When monoclinic Pd-Au-In compound Pd₂Au₃In₂ [C2/m] is calculated with DFT-PBEsol, the bulk modulus B0 is 146 GPa. We ran DFT (r2SCAN) on triclinic AlGa₄NP₄ [P1] (-2.4% biaxial strain in (001), no Poisson relaxation) and found that its calculated min. direct gap is 2.083 eV. When orthorhombic Fe₂Co₂Pd₄As₃P [Fmm2] (+3.6% [010]/[001] shear strain) is calculated with BEEF-vdW, the near-Fermi-level density of states (DOS, window half-width ≈ 0.4 eV) is 0.819 states/eV per atom. We ran DFT-PBEsol on orthorhombic Fe₄Co₃PdB₄ (iron cobalt palladium boride) [Amm2] and found that its maximum distance from Fe to its first-shell neighbors is 2.703 angstrom. We ran mBEEF on monoclinic Y₃Ga₂SiGe [Cm] and found that its near-Fermi-level density of states (DOS, window half-width ≈ 0.2 eV) is 0.492 states/eV per atom. We ran SCAN on monoclinic Zr₃PdNi₃As₄ (zirconium palladium nickel arsenide) [Pm] (remark: doubtful: it includes the strain energy of another functional's geometry) and found that its E_f is -0.9 eV/atom. When La3PbN2 [I4/mmm] is calculated with M06-SX, the near-Fermi-level density of states (DOS, window half-width ≈ 0.2 eV) is 0.303 states/eV per atom. When orthorhombic Li₂InNiF₈ (lithium indium nickel fluoride) [Cmmm] (at 6 gigapascals) is calculated with HSE12, the largest local magnetic moment (spin contribution) is 0.907 Bohr magnetons. When Sn4Zn4Te3Se5 [Cmm2] (Cmm2 order with 42% unlike pairs) is calculated with r2SCAN+rVV10 (remark: doubtful: a label or description may not fit the structure that was computed), the energy difference ΔE with respect to the Cmm2 arrangement having 58% dissimilar-atom pairs is 0.545 meV atom⁻¹. When rhombohedral OsNiF₆ (osmium nickel fluoride) [R3̄] is calculated with MS-PBEl, the near-Fermi-level density of states (DOS, window half-width ≈ 0.2 eV) is 0.625 states/eV per atom, the spin polarization near the Fermi level is -100 % and the largest local magnetic moment (spin contribution) is 1.730 Bohr magnetons. When monoclinic C₄H₇I₂NS₂ [Cc] is calculated with DFT (r2SCAN), the mh* (harmonic average over directions) is 3.798 m0. We ran HLE17 on monoclinic CsAlS₂ (cesium aluminum sulfide) [C2/c] and found that its mh* (harmonic average over directions) is 2.583 m0. We ran MS0 on orthorhombic Mn₂N (manganese nitride) [Pnnm] and found that its E_f is -0.3 eV/atom. When monoclinic MgCd₃Zn₆S₁₀ (magnesium cadmium zinc sulfide) [Pm] is calculated with PET-MAD-S 1.6+D3(BJ) (machine-learned potential), the bulk modulus B0 is 69 GPa. We ran hybrid DFT (HSE06) on rhombohedral Ca₂MnBr₆ (calcium manganese bromide) [R3̄] and found that its calculated energy band gap is 5.0 eV. When Sc3Pd2Al4 [P-6] is calculated with DFT-PBEsol, the c33 is 115.9 GPa, the c44 is 86.64 GPa, the Poisson's ratio from the Hill-averaged bulk and shear moduli is 0.280, the aggregate compressional wave velocity VP is 6.090 km/s, the polycrystalline transverse sound velocity is 3.365 km/s and the Debye temperature derived from elastic moduli is 429.8 K. When cubic Ir-Ni compound IrNi₇ [Fm3̄m] ([001] axis strained uniaxially by +1.5%) is calculated with DFT-PBEsol, the net spin moment is 0.5 Bohr magnetons per atom. We ran DFT (r2SCAN) on orthorhombic Hf₃InO (hafnium indium oxide) [Cmcm] (at the lattice parameters of Ti₃InO) and found that its calculated energy band gap is 0.0 eV. We ran PET-MAD-S 1.6 (machine-learned potential) on orthorhombic Rh-Sn compound RhSn₂ [Cmce] ([100] axis strained uniaxially by -2%) and found that its strain energy per atom is 3.384 meV atom⁻¹ and its tension-positive uniaxial stress is -2.715 GPa. We ran DFT-PBEsol on SrSn2Te3 [P-3m1] (remark: doubtful) and found that its static dielectric constant ε0 is 69. We ran DFT (r2SCAN) on rhombohedral ScInSe₂ (scandium indium selenide) [R3m] and found that its E_f is -1.4 eV/atom. We ran DFT (r2SCAN) on tetragonal Fe₄Co₂SiGe [P4̄m2] (+2.25% [001]/[100] shear strain) and found that its near-Fermi-level density of states (DOS, window half-width ≈ 0.2 eV) is 0.604 states/eV per atom, its spin polarization near the Fermi level is -28.24 %, its largest local magnetic moment (spin contribution) is 2.826 Bohr magnetons, its strain energy per atom is 2.621 meV atom⁻¹ and its shear stress τ is 3.370 GPa. When monoclinic Mg₂ZnCdO₄ (magnesium zinc cadmium oxide) [C2/m] (at the lattice parameters of Mg₂ZnGeO₄) is calculated with HSE06+BSE, the reflectance (589 nm) is 12.07 % and the refractive index at 589 nm is 2.065. We ran DFT (LDA) on cubic Pt-Ga-Sn compound Pt₆GaSn [Fm3̄m] (at 12 gigapascals) and found that its calculated energy band gap is 0.0 eV.